Calculations on Sr3GeN3(12-32) (R-3) with r²SCAN yield an ionization energy of 2.38 eV. Calculations on Cu2CdSiSe2S2(100) (C2) with r²SCAN yield an ionization energy of 5.03 eV. With r²SCAN, we obtain for K7La5H2O10(135) (C2/m) an ionization energy of 3.05 eV. With r²SCAN, we obtain for ZnAl2GeN4(010) (Pmn21) an ionization energy of 5.47 eV. With r2SCAN+rVV10, we obtain for Al5As3S3(010) (Pmc21) an ionization energy of 6.30 eV. With r²SCAN, we obtain for the (010) surface of wolframite-type MgWO4 (P2/c) an ionization energy of 7.31 eV. Calculations on the (001) surface of Sr21Gd2O24 (P2/m) with r²SCAN yield an ionization energy of 3.66 eV. With r2SCAN+rVV10, we obtain for the (100) facet of BiO(NO3) (Aem2) an ionization energy of 8.49 eV.